First-principles data

DD-PBE0 on HSE06 geometries run on monoclinic hafnium(IV) oxide [P21/c], substitutional Sc impurity at the Hf site neighboring a substitutional Ta impurity at the Hf site (Sc_Hf–Ta_Hf), charge +1, spin 1/2, about C1 symmetry, nucleus: O with 3 Hf at 2.04 to 2.18 Å, 2.72 Å from the atom with the most spin (remark: the sign means little, as η is near 1) finished: ¹⁷O quadrupole coupling constant = 1.39 MHz